{"formula": "scandium chromium vanadium oxide (ScCrV2O6)", "sg": "P1, No. 1", "xc": "r2SCAN+U", "me* (DOS) [m₀]": 17, "conduction band effective density of states Nc at 300 K [cm^-3]": 1.7e+21, "E(next same-spin CB) − E(lowest CB) [eV]": 0.01, "mh* [m₀]": 32, "hole DOS mass mdh [m₀]": 24, "effective density of states at the valence band edge at 300 K [cm^-3]": 2.9e+21}
{"formula": "potassium protactinium molybdenum oxide (K2PaMoO6)", "sg": "I4/mmm, No. 139", "xc": "r²SCAN", "me* (DOS) [m₀]": 2.7, "conduction band effective density of states Nc at 300 K [cm^-3]": 1.1e+20, "E(next same-spin CB) − E(lowest CB) [eV]": 0.07, "mh* [m₀]": 4.2, "hole DOS mass mdh [m₀]": 12, "effective density of states at the valence band edge at 300 K [cm^-3]": 1.1e+21}
{"formula": "Zn2FeV3O11", "sg": "P-1", "xc": "r2SCAN+U", "me* (DOS) [m₀]": 15, "conduction band effective density of states Nc at 300 K [cm^-3]": 1.5e+21, "E(next same-spin CB) − E(lowest CB) [eV]": 0.02, "mh* [m₀]": 13, "hole DOS mass mdh [m₀]": 10, "effective density of states at the valence band edge at 300 K [cm^-3]": 8.1e+20}
{"formula": "F5HfNaORb2", "sg": "I4mm, No. 107", "xc": "r²SCAN", "me* (DOS) [m₀]": 0.51, "conduction band effective density of states Nc at 300 K [cm^-3]": 9.2e+18, "E_CB2 − E_CB1 [eV]": 0.40, "mh* [m₀]": 5.1, "hole DOS mass mdh [m₀]": 9.7, "effective density of states at the valence band edge at 300 K [cm^-3]": 7.5e+20}
{"formula": "rubidium yttrium gallium bromide (Rb2YGaBr6)", "sg": "P21/c, No. 14", "xc": "r2SCAN+rVV10", "me* (DOS) [m₀]": 1.2, "conduction band effective density of states Nc at 300 K [cm^-3]": 3.4e+19, "E_CB2 − E_CB1 [eV]": 0.00, "mh* [m₀]": 1.2, "hole DOS mass mdh [m₀]": 1.8, "effective density of states at the valence band edge at 300 K [cm^-3]": 6.2e+19}
{"formula": "copper manganese indium selenide (CuMn2InSe4)", "sg": "I-42m, No. 121", "xc": "r2SCAN+rVV10", "me* (DOS) [m₀]": 0.25, "conduction band effective density of states Nc at 300 K [cm^-3]": 3.1e+18, "E(next same-spin CB) − E(lowest CB) [eV]": 0.98, "mh* [m₀]": 2.7, "hole DOS mass mdh [m₀]": 6.4, "effective density of states at the valence band edge at 300 K [cm^-3]": 4.1e+20}
{"formula": "C24H27NO6", "sg": "P1, No. 1", "xc": "r2SCAN+rVV10", "me* (DOS) [m₀]": 7.5, "conduction band effective density of states Nc at 300 K [cm^-3]": 5.2e+20, "E_CB2 − E_CB1 [eV]": 0.66, "mh* [m₀]": 4.0, "hole DOS mass mdh [m₀]": 5.8, "effective density of states at the valence band edge at 300 K [cm^-3]": 3.5e+20}
{"formula": "cesium sodium oxide (CsNaO)", "sg": "P4/nmm, No. 129", "xc": "r2SCAN+rVV10", "me* (DOS) [m₀]": 0.37, "conduction band effective density of states Nc at 300 K [cm^-3]": 5.6e+18, "E_CB2 − E_CB1 [eV]": 0.16, "mh* [m₀]": 4.4, "hole DOS mass mdh [m₀]": 15, "effective density of states at the valence band edge at 300 K [cm^-3]": 1.4e+21}